Q: What does DFT-r2SCAN give for C trapped at a vacancy of Al in TiAl3 (space group I4/mmm) (the lowest of the inequivalent Al sites, C next to 2 Ti and 3 Al) (remark: rough, from a coarse k-mesh)?
A: The V_rel is 1.8 Å^3.

Task: estimate the r2SCAN + T-matrix and Boltzmann transport result for a Ta substitutional on Si (Ta_{Si}) in beta-silicon nitride (space group P6₃/m) (q = +1, defect density 1×10²⁰ cm⁻³, without phonon-carrier scattering, orientational average) (remark: this method missed its lab check on dopants that give free carriers; the defect's scattering is probably a little low; this method makes the pure crystal's conductivity far too high; a defect's relative effect may be much too large).
Answer: κ_L reduction at room temperature 71 %

Task: estimate the DFT-PBEsol result for the molybdenum impurity atom on the (0001) facet of ruthenium (Ru) (space group P6₃/mmc) (one Mo adatom for each 8.1 Å of step, occupying an hcp hollow on the terrace, with the square-microfaceted close-packed A step, on a non-reconstructed (011̄9) vicinal face whose terraces average 10.5 Å across and are bounded alternately by A and B steps).
Answer: Δz above the unrelaxed top layer of the terrace 1.66 Å and shortest Mo-Ru interatomic distance 2.33 Å

Task: estimate the DFT-r2SCAN result for SiGe (F-43m) with Sn on 1.56% of the Ge sites (3.7×10²⁰ cm⁻³) (ordered alloy, periodic array of neutral dopants, at the undoped r2SCAN lattice, no spin-orbit coupling) (remark: not checked against measurements).
Answer: doped-to-undoped conduction band velocity ratio at the filling level for one electron per dopant, corrected for supercell band folding 1, Bloch spectral weight of the unfolded CB where E_F would lie if each dopant donated one electron 99 %, relative Sn weight in conduction-band states at the one-electron-per-dopant filling level 0.8 % and site-projected conduction-band weight (replaced atom, before doping, at the level reached with one electron per dopant) 0.8 %

Q: What does ωB97M(2) with measured sublimation enthalpies give for the reaction Ni(Me-amd)2(g) + 2 Al(CH3)3(g) → Ni(s) + 2 Al(Me-amd)(CH3)2(g) + 1/3 C2H2(g) + 4/3 CH4(g) (Me-amd: N,N'-dimethylacetamidinate) (remark: the same calculation in ωB97M-V missed its lab check)?
A: The change in enthalpy on reaction, ΔH, at 298 K is -3.20 eV.

Task: estimate the HISS + transition-state theory with r2SCAN prefactors result for O-vacancy defect in a-In-Ga-Zn-O of metal composition In:Ga:Zn = 1:4:1 (atomic) (average of all samples) (remark: a learned potential made the glass; not checked against measurements).
Answer: Arrhenius E_a of defect diffusivity D, charge +2, 100–400 °C 1.76 eV

Q: What does DFT-HSE06 give for a Be substitutional on C (Be_{C}) in 3C-silicon carbide?
A: The minimum Be–Si interatomic distance in charge state +1 is 2.10 Å, the Be dopant offset from the lattice site at q = +1 is 0.01 Å, the minimum Be–Si interatomic distance in charge state 0 is 2.01 Å and the Be dopant offset from the lattice site at q = 0 is 0.07 Å.

Task: estimate the a collision-limit estimate on ωB97M(2)//PBE0-D3(BJ) result for the gas-phase reaction ZrMe → Zr + Me (remark: not checked against measurements; a ground state's spin is unsure; spin-orbit coupling is treated only roughly).
Answer: log10 k_∞ (s⁻¹), upper bound, 200 °C -11.8, log10 k_∞ (s⁻¹), upper bound, 300 °C -7.0 and log10 k_∞ (s⁻¹), upper bound, 400 °C -3.7